Crystal; Symmetry; Method; Result
C23H15BrO; P21; r2SCAN+SOC; "magnitude of the valence-band spin splitting 0.00 meV; SOC-induced conduction-band spin splitting 1 meV"
In2S3; I41md; r2SCAN+SOC; "magnitude of the valence-band spin splitting 0.00 meV; SOC-induced conduction-band spin splitting 0.00 meV"
RbHSeO4 (rubidium hydrogen selenate); P1; r2SCAN+SOC; "magnitude of the valence-band spin splitting 0.00 meV; SOC-induced conduction-band spin splitting 0.00 meV"
CeLi2P2; P-3m1; r2SCAN+SOC; "magnitude of the valence-band spin splitting 0.00 meV; valence-band spin-splitting coefficient α 0.00 eV Å; SOC-induced conduction-band spin splitting 0.00 meV; conduction-band spin-splitting coefficient α 0.00 eV Å"
AsPtSb; P213; r2SCAN+SOC; "magnitude of the valence-band spin splitting 81 meV; SOC-induced conduction-band spin splitting 6 meV"
BaO3Sn2; C2/m; r2SCAN+SOC; "magnitude of the valence-band spin splitting 0.00 meV; valence-band spin-splitting coefficient α 0.00 eV Å; SOC-induced conduction-band spin splitting 0.00 meV; conduction-band spin-splitting coefficient α 0.00 eV Å"
Br3CaH4N; Pnma; r2SCAN+SOC; "magnitude of the valence-band spin splitting 0.00 meV; valence-band spin-splitting coefficient α 0.00 eV Å; SOC-induced conduction-band spin splitting 0.00 meV; conduction-band spin-splitting coefficient α 0.00 eV Å"
AsCl6Cs2Na; Fm-3m; r2SCAN+SOC; "magnitude of the valence-band spin splitting 0.00 meV; valence-band spin-splitting coefficient α 0.00 eV Å; SOC-induced conduction-band spin splitting 0.00 meV; conduction-band spin-splitting coefficient α 0.00 eV Å"